DFT results

| formula | space group | system | functional | result |
|---|---|---|---|---|
| cubic Li$_{2}$PtSb | F$\bar{4}$3m, No. 216 | (100) slab, outermost layer a half-occupied layer of LiSb, subsurface LiPt | DFT-r2SCAN | Δz of surface Li (positive away from the slab center) -0.22 angstrom; Δz of surface Sb (positive away from the slab center) 0.11 angstrom |
| tetragonal Al$_{2}$MgRh$_{3}$ | P4/mmm, No. 123 | (100) slab, outermost layer a half-occupied layer of MgAl$_{2}$, subsurface 3 Rh | DFT-r2SCAN | Δz of surface Mg (positive away from the slab center) 0.06 angstrom; Δz of surface Al (positive away from the slab center) -0.25 angstrom |
| monoclinic CsFO$_{7}$P$_{2}$Si | P2$_{1}$, No. 4 | (001) slab, outermost layer O, subsurface Cs | DFT-r2SCAN | Δz of surface O (positive away from the slab center) -0.03 angstrom |
| monoclinic H$_{3}$KNO$_{3}$P | P2$_{1}$/c, No. 14 | (010) slab, outermost layer 3 O, subsurface PH$_{3}$ | DFT-r2SCAN | Δz of surface O (positive away from the slab center) -0.23 angstrom |
| rhombohedral CN$_{4}$Ti$_{8}$ | R$\bar{3}$m, No. 166 | (0001) slab, outermost layer a half-occupied layer of C, subsurface 4 Ti | DFT-r2SCAN | Δz of surface C (positive away from the slab center) -0.11 angstrom |
| tetragonal IrPtSc$_{2}$ | P4/mmm, No. 123 | (100) slab, outermost layer a half-occupied layer of Sc, subsurface IrPt | DFT-r2SCAN | Δz of surface Sc (positive away from the slab center) -0.21 angstrom |
| orthorhombic TaW | Imma, No. 74 | (011) slab, outermost layer Ta, subsurface W | DFT-r2SCAN | Δz of surface Ta (positive away from the slab center) -0.14 angstrom |
| orthorhombic O$_{3}$SmV | Pnma, No. 62 | (100) slab, outermost layer 2 O, subsurface Sm | r2SCAN+U | Δz of surface O (positive away from the slab center) -0.28 angstrom |
| tetragonal GaIn$_{4}$Zn | I422, No. 97 | (110) slab, outermost layer a half-occupied layer of In, subsurface In | DFT-r2SCAN | Δz of surface In (positive away from the slab center) -0.37 angstrom |
| tetragonal GeMgMn | P4/nmm, No. 129 | (100) slab, outermost layer GeMgMn, subsurface GeMgMn | DFT-r2SCAN | Δz of surface Mg (positive away from the slab center) -0.28 angstrom; Δz of surface Mn (positive away from the slab center) -0.02 angstrom; Δz of surface Ge (positive away from the slab center) 0.03 angstrom |
| Heusler Co$_{2}$GeZn | - | (110) slab, outermost layer Co2GeZn, subsurface Co2GeZn | DFT-r2SCAN | Δz of surface Zn (positive away from the slab center) 0.22 angstrom; Δz of surface Ge (positive away from the slab center) 0.02 angstrom; Δz of surface Co (positive away from the slab center) -0.04 angstrom |
| monoclinic CCo$_{2}$Ga$_{2}$La$_{2}$ | C2/m, No. 12 | (100) slab, outermost layer Ga (out of CoGa), subsurface Co (out of CoGa) and La | DFT-r2SCAN | Δz of surface Ga (positive away from the slab center) -0.29 angstrom |
| C6H5K2NaO7 | P-1 | (010) surface, ending in K over 2 O | r2SCAN+rVV10 | Δz of surface K (positive away from the slab center) -0.10 angstrom |
| NiPtSb4 | P2/m | (100) surface, ending in half a plane of Pt over Sb | DFT-r2SCAN | Δz of surface Pt (positive away from the slab center) -0.69 angstrom |
| Zr2O(AsO4)2 | C2/m | (20-1) surface, ending in O over O and As | DFT-r2SCAN | Δz of surface O (positive away from the slab center) -0.03 angstrom |
| orthorhombic AuCaMg | Pnma, No. 62 | (001) slab, outermost layer Ca, subsurface Au | DFT-r2SCAN | Δz of surface Ca (positive away from the slab center) -0.04 angstrom |
| orthorhombic TiW | Pmmn, No. 59 | (011) slab, outermost layer TiW, subsurface TiW | DFT-r2SCAN | Δz of surface W (positive away from the slab center) -0.29 angstrom |
| tetragonal CdSe$_{2}$Zn | I$\bar{4}$2d, No. 122 | (101) slab, outermost layer a half-occupied layer of Se, subsurface Zn | r2SCAN+rVV10 | Δz of surface Se (positive away from the slab center) 0.17 angstrom |
| high-temperature B$_{3}$Ba$_{3}$O$_{9}$Y | - | (11$\bar{2}$0) slab, outermost layer BaO, subsurface Ba | DFT-r2SCAN | Δz of surface Ba (positive away from the slab center) -0.31 angstrom; Δz of surface O (positive away from the slab center) -0.06 angstrom |
| monoclinic Ag$_{4}$F$_{2}$O | C2/m, No. 12 | (100) slab, outermost layer a half-occupied layer of F, subsurface 2 Ag | DFT-r2SCAN | Δz of surface F (positive away from the slab center) -0.22 angstrom |
| rhombohedral Br$_{6}$CaRb$_{4}$ | R$\bar{3}$c, No. 167 | (11$\bar{2}$0) slab, outermost layer 2 Rb, subsurface 2 Br | r2SCAN+rVV10 | Δz of surface Rb (positive away from the slab center) -0.23 angstrom |
| DyScSb | P4/nmm | (001) surface, ending in Dy over Sb | r2SCAN+rVV10 | Δz of surface Dy (positive away from the slab center) -0.14 angstrom |
| tetragonal CuOPdSe | P4/nmm, No. 129 | (110) slab, outermost layer a half-occupied layer of CuOSe, subsurface Pd | DFT-r2SCAN | Δz of surface Cu (positive away from the slab center) -0.84 angstrom; Δz of surface O (positive away from the slab center) 0.09 angstrom; Δz of surface Se (positive away from the slab center) -0.01 angstrom |
| orthorhombic NbW$_{5}$ | Cmmm, No. 65 | (110) slab, outermost layer a half-occupied layer of Nb, subsurface W | DFT-r2SCAN | Δz of surface Nb (positive away from the slab center) -0.17 angstrom |